Computed values

[RPA@r2SCAN] PtS [F-43m]: energy relative to the P42/mmc structure = 629.5 meV/atom